Computed values

compound & space group & case & theory & result \\
\hline
WNiP & #157 & C_P center (3-fold site), 1 in every 9 substituted & PBEsol+DMFT & max. long-lived d moment (PM state) 0.049 Bohr magnetons; largest instantaneous d-shell magnetic moment 1.021 Bohr magnetons \\
PdNiP & #129 & - & PBEsol+DMFT & max. long-lived d moment (PM state) 0.063 Bohr magnetons; largest instantaneous d-shell magnetic moment 0.994 Bohr magnetons; QP mass enhancement 1.144 \\